We ran DFT (r2SCAN) on La2Mo2N5 (P4/mmm, No. 123) and found that its interband ε2 (0.5 eV) is 7.8, its interband ε2 (0.75 eV) is 18, its interband ε2 (1 eV) is 16, its interband ε2 (1.25 eV) is 12, its interband ε2 (1.5 eV) is 10 and its interband ε2 (2 eV) is 12.
We ran DFT (r2SCAN) on clathrate-I Na4Si23 and found that its interband ε2 (3 eV) is 12 and its interband ε2 (5 eV) is 16.
When HfTaB4 (P6/mmm, No. 191) is calculated with DFT (r2SCAN), the interband ε2 (0.5 eV) is 25, the interband ε2 (0.75 eV) is 26, the interband ε2 (1 eV) is 34, the interband ε2 (1.25 eV) is 22, the interband ε2 (1.5 eV) is 18 and the interband ε2 (2 eV) is 15.
We ran DFT (r2SCAN) on La3Ir2Cu3 (Cmcm, No. 63) and found that its interband ε2 (3 eV) is 14 and its interband ε2 (5 eV) is 6.6.
When Hf2Ti (Pnma, No. 62) is calculated with DFT (r2SCAN), the interband ε2 (0.5 eV) is 59, the interband ε2 (0.75 eV) is 52, the interband ε2 (1 eV) is 57, the interband ε2 (1.25 eV) is 43, the interband ε2 (1.5 eV) is 30 and the interband ε2 (2 eV) is 27.
When Zr8Pd3Cu (P4/mmm) is calculated with DFT (r2SCAN), the interband ε2 (3 eV) is 13 and the interband ε2 (5 eV) is 11.
When Y4Pt3Si (Pmm2, No. 25) is calculated with DFT (r2SCAN), the interband ε2 (3 eV) is 12 and the interband ε2 (5 eV) is 8.1.
We ran DFT (r2SCAN) on Nb5Si (Cmmm, No. 65) and found that its interband ε2 (3 eV) is 19 and its interband ε2 (5 eV) is 15.